First-principles data

formula; symmetry; case; functional; remark; electron effective mass m* [m0]
Hf₂TiS₆; C2/m, No. 12; ultrathin sheet, 1 ML; PBE+D3(BJ); -; 0.53
ordered LuAl₀.₅Ga₀.₅O₃; Cm, No. 8; -; DFT-PBE; -; 0.37
Sr3CdF8; Pm-3m; -; DFT-PBEsol; -; 0.55
GaAlS₃; C2/m, No. 12; -; DFT-r2SCAN; -; 0.47
MgZn₂S₂Se; P3m1, No. 156; -; DFT-PBE; -; 0.17
WS₂; P6₃/mmc, No. 194; -; rev-vdW-DF2; -; 0.49
2H-WTe₂; -; ultrathin sheet, 4 layers thick; PBE+SOC; -; 0.42
GaAl₂P₂As; Imm2, No. 44; -; DFT-PBEsol; doubtful; 0.33
HfSn5C6; P31m; -; DFT-PBE; -; 0.21
KNa₂TaNb₂O₉; Pm, No. 6; -; DFT-PBEsol; -; 0.43
ordered CsCd₀.₅Hg₀.₅Cl₃; Fm-3m, No. 225; -; DFT (LDA); -; 0.19
Mg2ZnCd5O8; Cm; -; DFT-r2SCAN; -; 0.19
ordered AlP₀.₅As₀.₅; R3m, No. 160; -; DFT (LDA); -; 0.32
Na₂LiSb; P6₃mc, No. 186; -; DFT-PBEsol; -; 0.10
CdAgAsO4; Cmcm; -; DFT-r2SCAN; -; 0.27
ordered CdTe₀.₂₅S₀.₇₅; P-43m, No. 215; -; PBEsol+D3(BJ); -; 0.10
LiZnPTe₄; I-4, No. 82; -; DFT-r2SCAN; -; 0.68
Mg₂Pt₃O₈; R-3m, No. 166; -; DFT-PBEsol; -; 0.88
MgCd₂S₃; Cm, No. 8; -; DFT-r2SCAN; -; 0.21
Bi₂Te₂S; R3m, No. 160; -; DFT-PBEsol; -; 0.13
orthorhombic GeS; Pnma, No. 62; ultrathin sheet, 4 layers thick; DFT (LDA); doubtful; 1.91
WMo₂S₃Se₃; Cm, No. 8; -; PBE+D3(BJ); doubtful; 0.58
ordered K₀.₅Na₀.₅NbO₃; R3, No. 146; -; DFT-PBEsol; -; 0.86
SrPbHfTiO6; Pmm2; -; DFT-r2SCAN; doubtful; 0.84
Sn₂PtSSe₅; Cm, No. 8; -; DFT-r2SCAN; doubtful; 0.49
Bi4SeS4Te; Cm; -; PBE+D3; -; 0.19
YSc3InN5; Imm2; -; optB88-vdW; -; 0.31
LaAlTa₂O₈; Cm, No. 8; -; vdW-DF-C09; -; 0.86
Sc2AlInN4; Cmmm; -; optB88-vdW; -; 0.27
ordered InSe₀.₇₅S₀.₂₅; Pm, No. 6; -; r2SCAN+rVV10; -; 0.13
ordered Al₀.₅Ga₀.₅As₀.₇₅Sb₀.₂₅; Pmm2, No. 25; -; DFT-r2SCAN; -; 0.15
ZrPI; P3m1, No. 156; ultrathin sheet, 2 layers thick; DFT (LDA); -; 0.55